We ran hybrid DFT (HSE06) on CdHg$_{2}$Te$_{3}$(110) surface in #22 (4.5 Å slab) and found that its vacuum work function is 4.46 eV.
When Bi$_{5}$AsSb$_{2}$Se$_{4}$Te$_{8}$ in #6 is calculated with HSE06+D3, the calculated E$_{g}$ is 0.78 eV.
When Ga$_{5}$P$_{2}$Sb$_{3}$(100) surface in #44 (8.3 Å slab) is calculated with HSEsol, the electron affinity (EA) is 3.88 eV.
When SrPb2Se3 in Immm is calculated with DFT-PBEsol, the ε$_{s}$ is 52.7.
When neutral Ga on the Al site (site 1 of 3) in GaAlO$_{3}$ in #8 (vs. pure elements, 30 atoms/cell) is calculated with DFT (r2SCAN), the formation enthalpy is 3.30 eV.
When CaMgSc$_{2}$Zn$_{4}$ in #166 is calculated with DFT-PBEsol, the c$_{33}$ is 95.98 GPa, the c$_{44}$ is 32.77 GPa, the Voigt-Reuss-Hill Poisson ratio ν$_{VRH}$ is 0.270, the longitudinal sound velocity v$_{l}$ (polycrystalline) is 4.842 km/s, the transverse elastic wave velocity in the polycrystal is 2.719 km/s and the Θ$_{D}$ (elastic) is 338.6 K.
When Ta2WMn in Fm-3m is calculated with hybrid DFT (HSE06), the calculated E$_{g}$ is 0.00 eV.
When Ru substituting for Ir in ZrTaIr2 in P4/mmm (1 in 16) is calculated with hybrid DFT (HSE06), the DOS near E$_{F}$ (about ±0.4 eV) is 0.466 states/eV per atom.